First-principles data

Q: What does BEEF-vdW give for an orthorhombic Hf2In3Mg(100) slab [Cmmm] (slab thickness = 4.2 Å)?
A: The work function Φ is 3.98 eV.

Task: estimate the optB88-vdW result for a tetragonal AuNb8(100) slab [I4/mmm] (slab thickness = 19.3 Å) (remark: doubtful: it includes the strain energy of another functional's geometry).
Answer: surface formation energy 2.87 J m-2

Task: estimate the r²SCAN+rVV10 result for cubic GeIrMnRu [F-43m].
Answer: net magnetization 1.01 μB per atom

Task: estimate the r²SCAN result for an orthorhombic Cl3RbSr(001) slab [Pnma] (slab thickness = 15.2 Å).
Answer: ⟨d_NN⟩ 2.932 Å, geometric slab thickness excluding atomic radii 13.85 Å and shortest interatomic distance 2.779 Å